Computed values

* Fe-Pd-Ni compound Fe2Pd9Ni (P4/mmm), V_Fe^{0}, 48-atom cell, from the pure elements: PBEsol E_form 1.6 eV
* CrAsTe (P213), Te_As^{0}, 24-atom cell, from the pure elements: PET-OMat-S (machine-learned potential) E_form 0.0 eV
* YPt4GaAl2 (R-3m), neutral Ga vacancy, 32-atom cell, from the pure elements: r2SCAN E_form 1.2 eV
* PbB2ZrO6 (R-3), V_O^{0}, 30-atom cell, from the pure elements: r2SCAN E_form 6.3 eV
* Ba-Zn-In-Sn compound Ba2Zn3In4Sn (P-4m2), Zn_In^{0} (site 2 of 3), 30-atom cell, from the pure elements: PBEsol E_form 0.5 eV
* ordered TaWS3.5Te0.5 (P1), V_W^{0} (5-fold site), 24-atom cell, from the pure elements: BEEF-vdW (remark: doubtful: it includes the strain energy of another functional's geometry) E_form 3.2 eV
* AgCu2I4 (I-4), neutral Ag-on-Cu antisite (site 1 of 2), 35-atom cell, from the pure elements: PBEsol E_form 0.1 eV
* hafnium gallium nitride (Hf3GaN) (Cmcm), V_N^{0}, 30-atom cell, from the pure elements: r2SCAN (remark: doubtful) E_form 4.6 eV